{"compound": "Hf4PtPd", "space_group": "P4/mmm", "method": "DFT-HSE06", "density of states within about 0.2 eV of the Fermi level [states/eV per atom]": 0.443}
{"compound": "AgInSTe", "space_group": "I212121", "method": "evGW0@r²SCAN", "computed band gap [eV]": 1.16}